Compound & Symmetry & Case & Functional & Result \\
\hline
TaVCu6Zn4 & I4/mmm & at 20 GPa & SOGGA & density of states within about 0.4 eV of the Fermi energy 0.441 states/eV per atom \\
As1 Bi1 Mo1 & C2/m & - & DFT-LDA & density of states within about 0.2 eV of the Fermi energy 0.615 states/eV per atom \\